crystal  space group  system  theory  atomic volume [Å^3/atom]
RbC8  P6/mmm  +3% (0001) biaxial strain  DFT (PBE)  14.3
Mg6S4SeTe  P3m1  -  DFT (PBEsol)  24.7